| Formula | Symmetry | System | Theory | Remark | Result |
|---|---|---|---|---|---|
| MgPd$_{2}$ (001) | Pnma, #62 | 12.2 Å film | HISS | doubtful: it includes the strain energy of another functional's geometry | E$_{surf}$ 1.45 J/m^2 |
| Ca$_{2}$Hf$_{3}$O$_{8}$ | C2/m, #12 | - | GW (G₀W₀@r2SCAN) | - | calculated minimum vertical band gap 6.594 eV |
| La$_{9}$ScSn$_{2}$ | P4/mmm, #123 | V$_\text{La}^{0}$ (site 1 of 4), 24-atom cell, from the pure elements | HSE06 hybrid DFT | doubtful: it includes the strain energy of another functional's geometry | E$_{form}$ 0.83 eV |
| Ni3Sn-type Ti$_{3}$In | - | Zn$_\text{In}$, 1 in 6 | r2SCAN+D3(BJ) | - | electronic density of states near the Fermi level (within about 0.4 eV) 1.129 states/eV per atom |